Simulation summary

We ran HSE06 on r2SCAN geometries on an O atom (bonded to 2 In and 1 Ga; 3.01 Å from the defect) at an O vacancy holding two H (charge 0; as two H on metals; the missing O was bonded to 3 In and 1 Zn; nearest metals In at 1.8 Å, Zn at 2.0 Å, In at 2.2 Å, In at 2.6 Å and Ga at 3.5 Å) in amorphous InGaZnO4 (remark: such values missed their lab check; a learned potential made the glass; includes a lasting rearrangement of the glass) and found that its quadrupole coupling C_Q of ¹⁷O is 6.15 MHz.